Simulation summary

compound  symmetry  case  theory  remark  workfunction [eV]
1T-TiSSe  P3m1  sheet, 2 layers  rev-vdW-DF2  doubtful  5.65
SbSe2  -  sheet  r2SCAN+rVV10  -  5.48
CaVGe3  P63/mmc  (10-10) surface, 21.3 Å film  LDA  -  4.09
CoIrTiGe  I-4m2  (100)-oriented surface, 5.8 Å film  vdW-DF-cx  -  4.02